Computed values

formula, space group, theory, remark, result
V3AuO6, "P21, No. 4", r2SCAN+U, -, density 5.92 g/cm³; energy above competing phases 120 meV/atom; states at Fermi level 0.09 per eV per atom
SrCoSc2S6, Cm, r2SCAN, the magnetic order is undecided, largest atomic moment 1.12 μB; magnetisation 0.01 T; size of the spin polarisation at Fermi level 94 %; lead of parallel spins over the best other order 0.0 meV per magnetic atom
RuCeB4, "P4/mmm, No. 123", r2SCAN, -, energy of formation -0.6 eV/atom
PdCoMgO3, "P3m1, No. 156", r2SCAN+U, -, energy of formation -1.6 eV/atom
IrBa2NaO6, "Fm-3m, No. 225", r2SCAN, -, volume 14 Å³/atom
LaAsTe, "Pnma, No. 62", r2SCAN+rVV10, -, net moment 0.0 μB/atom
VCdCaO3Te, "P21/m, No. 11", r2SCAN, the magnetic order is undecided, net moment 0.1 μB/atom
TiMnCo4Ge2, R-3m, r2SCAN, -, volume 12 Å³/atom
Mg4Pd7Sb4, P-43m, r2SCAN, -, energy of formation -0.6 eV/atom
MnZrScB6, "Pbam, No. 55", r2SCAN, -, density 5.09 g/cm³; energy above competing phases 26 meV/atom; cohesive energy 6.37 eV/atom; states at Fermi level 0.14 per eV per atom
GeSiO4, P-421m, r2SCAN, -, bulk modulus 280 GPa
IrSiP, "Pmn21, No. 31", r2SCAN, -, density 9.17 g/cm³; energy above competing phases 81 meV/atom; cohesive energy 5.69 eV/atom